Simulation summary

* CdZrNi2In (space group Cmmm): PET-OMat-S (machine-learned potential) volume 17.4 Å³ per atom
* Ti2Rh (space group I4/mcm), Ag substituting for Rh, 25% Ag: DFT (LDA) electronic DOS in a window of about ±0.4 eV centered on the Fermi energy 1.589 states/eV per atom
* orthorhombic KPbP (space group Imma, #74): DFT-r2SCAN (remark: doubtful: the cell and its end members may not have kept one structure) mixing enthalpy with respect to Fd-3m KPb2 and Fd-3m KP2 -67.61 meV atom⁻¹
* AlN, -0.5% biaxial strain in the (0001) plane: HSE06@PBE calculated maximum bandgap in the neighbourhood of the Fermi energy 5.651 eV, calculated HOMO-LUMO gap 5.651 eV [observed: unstrained AlN (wurtzite, P63mc): band gap = 6.2 eV (300 K, direct)]
* trigonal In6PSb5 (space group P-3m1, #164), Sn at the Sb position (Sn_Sb) (site 2 of 3), 6.67% Sn substitution: SCAN (remark: doubtful: the k-mesh, or the interpolation on it, may be too coarse) electronic DOS in a window of about ±0.4 eV centered on the Fermi energy 0.515 states/eV per atom
* tetragonal CaCd3Si (space group P4/nmm, #129): PET-MAD-S 1.6 (machine-learned potential) enthalpy of formation -0.13 eV atom⁻¹
* hexagonal ordered Hf0.5Zr0.5 (space group P-6m2, #187), (11-20) slab, 9.5 Å thick film: PET-OMat-S (machine-learned potential) surface energy per unit area 1.75 J/m2
* monoclinic Pt3Pd2Ni3Si4 (space group Pm, #6): DFT-PBE average distance between each Pt atom and its closest neighbour 2.450 Å
* monoclinic Ti2GaSeS2 (space group C2, #5), (1 0 0) slab, 14.1 Å thick film: DFT-PBE electronic DOS in a window of about ±0.2 eV centered on the Fermi energy 0.541 states/eV per atom
* rhombohedral ordered Al0.75Ga0.25H3 (space group R-3m, #166): DFT-PBE calculated density 1.419 g/cc, average distance from each atom to its closest neighbor 1.731 Å, cell length a 6.442 Å, unit-cell edge length c 15.90 Å, average distance between Al and its 6 nearest neighbours 1.730 Å
* trigonal TiMoS2Se2 (space group P3m1, #156): GFN1-xTB (tight binding) (remark: doubtful: it relaxed to a cell whose proportions differ from the given one's by over 8%) electronic DOS in a window of about ±0.4 eV centered on the Fermi energy 0.516 states/eV per atom
* tetragonal CuAlTe2 (space group I-42d, #122), (1 1 0) slab, 8.5 Å thick film: CHGNet 0.3.0 (machine-learned potential) surface energy per unit area 0.20 J/m2
* trigonal Li2ZrN2 (space group P-3m1, #164): DFT-HSE06 calculated maximum bandgap in the neighbourhood of the Fermi energy 2.752 eV, calculated HOMO-LUMO gap 2.752 eV
* tetragonal SrAg2As2 (space group P4/nmm, #129), (1 0 0) slab, 8.8 Å thick film: revPBE+D3(BJ) electronic DOS in a window of about ±0.2 eV centered on the Fermi energy 0.396 states/eV per atom
* AlGa2As3 (space group I-4m2), neutral Ga-on-Al antisite, 54-atom cell, from the pure elements: SevenNet-l3i5 (machine-learned potential) energy of formation 0.30 eV
* tetragonal CdO (space group P4_2/mnm, #136), (0 0 1) slab, 3.6 Å thick film: r2SCAN+rVV10 CBM depth below vacuum 4.66 eV